Simulation summary

According to r2SCAN+rVV10, a shorted metal-ferroelectric-metal structure of Pca2_1 Hf0.5Zr0.5O2(111) with Ru(0001) as top and bottom electrodes (6 cation planes thick, ordered alloy, hcp Ru strained to fit the film, abrupt single-domain model, polarization counted from cubic fluorite, with Ta in place of the metal of the electrode's first plane at its top interface, polarized toward the top interface, at the interface that the polarization points away from) (remark: not checked against measurements; the film became distorted at an interface) has a surface density of contacts between the film's O and the electrode's Ru of 11.0 per nm², a minimum O(film)–Ru(electrode) interatomic distance d_min of 1.99 Å, a mean contact distance d(O_film–Ru_electrode) of 2.19 Å, a surface density of contacts between the film's Zr and the electrode's Ru of 17.7 per nm², a minimum Zr(film)–Ru(electrode) interatomic distance d_min of 2.92 Å and a mean contact distance d(Zr_film–Ru_electrode) of 3.40 Å.